Calculations on Sc2SrS3O (Cmc2_1, #36) (biaxial ε_∥ = +1.5%, (001) plane) with HSE06 hybrid DFT yield a lattice parameter along the a axis of 3.687 Å, a cell parameter along the b axis of 11.93 Å, a cell parameter along the c axis of 12.72 Å, a mass density of 3.437 g cm⁻³, a mean nearest-neighbour distance of 2.401 Å and a shortest Sr nearest-neighbour distance of 2.874 Å.
Calculations on AlMn3Ta2 (Cmmm, #65) (biaxial ε_∥ = +2.4%, (001) plane) with MACE-MPA-0 (machine-learned potential) yield a total energy per atom referenced to zero strain of 17.62 meV/atom and an average in-plane stress (tensile positive) of 8.179 GPa.